| Formula | Space group | System | Functional | Remark | Result |
|---|---|---|---|---|---|
| CuSnO3 | Pmma | - | r²SCAN+rVV10 | - | average DOS within approximately ±0.4 eV of the Fermi level 0.239 states/eV per atom; degree of spin polarisation around EF -93.15 %; largest local magnetic moment (spin contribution) 0.675 Bohr magnetons |
| Nb6NiAu | Pm-3 | neutral Au vacancy, 32-atom cell | HISS | - | average DOS within approximately ±0.4 eV of the Fermi level 0.839 states/eV per atom |
| Pd13B2 | P-1 | substitutional Ga impurity at the B site, 1 in 4 | OFR2 | - | average DOS within approximately ±0.4 eV of the Fermi level 1.080 states/eV per atom |
| MnFe3B4 | Pmm2 | substitutional Cu impurity at the Fe site (site 3 of 3), 1 in 12 | hybrid DFT (HSE06) | - | average DOS within approximately ±0.4 eV of the Fermi level 0.234 states/eV per atom; degree of spin polarisation around EF -34.72 %; total spin moment ms of the cell 34.09 Bohr magnetons; largest local magnetic moment (spin contribution) 2.809 Bohr magnetons |
| NbPtSi | Pnma | substitutional Ag impurity at the Pt site, 1 in 8 | DFT (r2SCAN) | - | average DOS within approximately ±0.4 eV of the Fermi level 0.498 states/eV per atom |
| Sc5SbTe4 | I4/m | - | DFT (LDA) | - | average DOS within approximately ±0.4 eV of the Fermi level 0.727 states/eV per atom |
| TiNb2Ge6 | C222 | - | DFT-PBEsol | - | average DOS within approximately ±0.4 eV of the Fermi level 0.330 states/eV per atom |
| VGa2Al8 | P-1 | - | hybrid DFT (HSE06) | - | average DOS within approximately ±0.4 eV of the Fermi level 0.337 states/eV per atom |
| TiCr2 | Fd-3m | La substituting for Ti, 1 in 8 | DFT (r2SCAN) | - | average DOS within approximately ±0.4 eV of the Fermi level 0.749 states/eV per atom |
| MgCo2B2 | I4/mmm | - | GAM | - | average DOS within approximately ±0.4 eV of the Fermi level 0.434 states/eV per atom |
| MgPd4In3 | I4/mmm | neutral Pd-on-In antisite (8-fold site), 32-atom cell | optB88-vdW | - | average DOS within approximately ±0.4 eV of the Fermi level 0.364 states/eV per atom |
| MnCu2Al Heusler alloy | Fm-3m | Si substituting for Al, 12.5% Si | BEEF-vdW | - | average DOS within approximately ±0.4 eV of the Fermi level 0.363 states/eV per atom; degree of spin polarisation around EF -14.83 %; total spin moment ms of the cell 28.61 Bohr magnetons; largest local magnetic moment (spin contribution) 3.531 Bohr magnetons |
| Co23B6 | Fm-3m | substitutional Sb impurity at the Co site (next to 3 B), 1 in 23 | DFT-PBEsol | - | average DOS within approximately ±0.4 eV of the Fermi level 1.092 states/eV per atom; degree of spin polarisation around EF -49.20 %; total spin moment ms of the cell 24.77 Bohr magnetons; largest local magnetic moment (spin contribution) 1.996 Bohr magnetons |
| Sr2Bi3 | Pnna | neutral Sr vacancy (site 2 of 2), 40-atom cell | hybrid DFT (HSE06) | doubtful | average DOS within approximately ±0.4 eV of the Fermi level 0.268 states/eV per atom |
| TaPd2 | Immm | Na substituting for Ta, 1 in 9 | DFT (r2SCAN) | - | average DOS within approximately ±0.4 eV of the Fermi level 0.548 states/eV per atom |
| ScPt5Si | P4/mmm | neutral Pt interstitial, 28-atom cell | DFT (r2SCAN) | - | average DOS within approximately ±0.4 eV of the Fermi level 0.389 states/eV per atom |
| LaScAl2 | Fm-3m | - | r²SCAN-L | - | average DOS within approximately ±0.4 eV of the Fermi level 0.500 states/eV per atom |
| Hf2Ti2SSe7 | P3m1 | substitutional Sc impurity at the Ti site (site 2 of 2), 12.5% Sc | DFT (LDA) | doubtful: the average over energy may be far from the value at the Fermi level itself, and can even change the other way | average DOS within approximately ±0.4 eV of the Fermi level 0.231 states/eV per atom |
| Ta2CrB2 | P4/mbm | - | HISS | - | average DOS within approximately ±0.4 eV of the Fermi level 0.158 states/eV per atom |
| Pt3Ge2 | Cmcm | - | HISS | - | average DOS within approximately ±0.4 eV of the Fermi level 0.304 states/eV per atom |
| Y2HfP3 | I4/mmm | neutral Hf vacancy, 30-atom cell | hybrid DFT (HSE06) | - | average DOS within approximately ±0.4 eV of the Fermi level 0.121 states/eV per atom |
| Sc3NiAu2 | P-3m1 | substitutional Pt impurity at the Au site (site 3 of 3), 8.33% Pt | DFT (LDA) | - | average DOS within approximately ±0.4 eV of the Fermi level 0.784 states/eV per atom |
| Au2AgIn2Sn | P-4m2 | Li substituting for Au, 1 in 8 | hybrid DFT (HSE06) | - | average DOS within approximately ±0.4 eV of the Fermi level 0.314 states/eV per atom |
| Ir7Cu | Fm-3m | neutral Ir-on-Cu antisite, 32-atom cell | HISS | - | average DOS within approximately ±0.4 eV of the Fermi level 0.569 states/eV per atom |